Simulation summary

r2SCAN, from the elastic constants predicts that RhCuO₂ (space group P6₃/mmc, #194) has a polycrystalline longitudinal sound velocity of 5.94 km/s, a vt (polycrystal) of 2.62 km/s and a Debye characteristic temperature from elastic data of 381 K.
r2SCAN, from the elastic constants gives CsZn2(BO3)F2 (space group R32) a polycrystalline longitudinal sound velocity of 3.73 km/s, a vt (polycrystal) of 2.05 km/s and a Debye characteristic temperature from elastic data of 227 K.
r2SCAN, from the elastic constants predicts that ZnYPS (space group P3m1, #156) has a polycrystalline longitudinal sound velocity of 5.71 km/s, a vt (polycrystal) of 3.21 km/s and a Debye characteristic temperature from elastic data of 379 K.
r2SCAN, from the elastic constants gives Ga₂BaTe₄ (space group Cccm, #66) a polycrystalline longitudinal sound velocity of 2.83 km/s, a vt (polycrystal) of 1.63 km/s and a Debye characteristic temperature from elastic data of 162 K.